| crystal | theory | activation entropy at 298 K and 1 bar (from separated reactants, singlet path) [J/(mol K)] | zero-point contribution to the activation enthalpy (from separated reactants, singlet path) [kJ/mol] |
|---|---|---|---|
| gas-phase addition Mo((CH3)3CN)2Cl2 + CH3OH → Mo((CH3)3CNH)((CH3)3CN)(CH3O)Cl2 | ωB97X-D3(BJ) | -181.5 | -4.2 |